According to DD-PBE0, a neutral O vacancy (next to 3 Si) in CdGa2SiO6 [P-3m1] (40-atom cell) has a calculated maximum gap around the Fermi energy of 1.995 eV and a calculated HOMO-LUMO energy gap ΔE_HL of 1.995 eV.
Experiment gives ZnSnO3 (R3c) a band gap of 3.4 eV. At the HISS level, LiNbO3-type ZnSnO3 shows a calculated maximum gap around the Fermi energy of 4.202 eV and a calculated HOMO-LUMO energy gap ΔE_HL of 4.202 eV.
According to PBE0, NaPS3 [P21/m] has a calculated maximum gap around the Fermi energy of 3.961 eV and a calculated HOMO-LUMO energy gap ΔE_HL of 3.961 eV.
Experiment gives undoped Al2SiO5 (kyanite, P-1) a band gap of 9.4 eV (300 K, normal-incidence specular reflectance). At the HSE level, Pb substituting for Si (site 2 of 2) in kyanite (Al2SiO5) [P-1] (1 in 4) shows a calculated maximum gap around the Fermi energy of 4.544 eV and a calculated HOMO-LUMO energy gap ΔE_HL of 4.544 eV.
According to HSE, a neutral S vacancy (V_S) (site 5 of 8) in ZrSnPt2S8 [P3m1] (simulation box of 36 atoms) has a calculated maximum gap around the Fermi energy of 0.411 eV and a calculated HOMO-LUMO energy gap ΔE_HL of 0.411 eV.
In experiments on Zn2SiO4 (willemite, R-3), the band gap is 5.4 eV. According to GW (G₀W₀@r2SCAN), Zn2SiO4-II has a calculated maximum gap around the Fermi energy of 5.309 eV and a calculated HOMO-LUMO energy gap ΔE_HL of 5.309 eV.
According to DD-r2SCANH, Ca2LaTaN4 [Pmn21] has a calculated maximum gap around the Fermi energy of 3.707 eV and a calculated HOMO-LUMO energy gap ΔE_HL of 3.707 eV.
According to RS-DDH, a neutral N-on-C antisite (N_C) (3-fold site) in K3CuC4N4 [R3c] (simulation box of 24 atoms) (remark: doubtful) has a calculated maximum gap around the Fermi energy of 4.313 eV.